| Formula | Case | Method | Remark | Result |
|---|---|---|---|---|
| free-standing (100) slab of nonpolar orthorhombic (Pbcn) Hf$_{0.5}$Zr$_{0.5}$O$_{2}$ with 6 cation layers | indexing cell: 4.9 × 5.7 × 5.2 Å, cation order: alternating Hf/Zr planes, H$_{2}$O coverage: 2 per 30 Å² cell on each face | HSE06 on r2SCAN+rVV10 geometries | not checked against measurements | formation energy relative to monoclinic P21/c bulk and gas-phase H$_{2}$O at 0 K 85.0 meV per cation; bulk energy difference ΔE, parent phase minus monoclinic (P21/c) phase 84.1 meV per cation |
| freestanding ZrO$_{2}$ membrane with (001) faces and 6 cation layers, derived from the monoclinic P21/c polymorph | after adsorption of 2 H$_{2}$O per 27 Å² on each of the two surfaces | one-shot HSE06 on r2SCAN+rVV10 orbitals and geometries | not checked against measurements | formation energy relative to monoclinic P21/c bulk and gas-phase H$_{2}$O at 0 K 7.3 meV per cation |
| t-HfO$_{2}$ (101) slab in vacuum (P42/nmc, 6 cation layers) | indexing cell 3.6 Å × 3.6 Å × 5.2 Å, H$_{2}$O uptake of 2 per 45 Å² per side | r2SCAN+rVV10 | not checked against measurements | formation energy relative to monoclinic P21/c bulk and gas-phase H$_{2}$O at 0 K 222.1 meV per cation; bulk energy difference ΔE, parent phase minus monoclinic (P21/c) phase 127.8 meV per cation |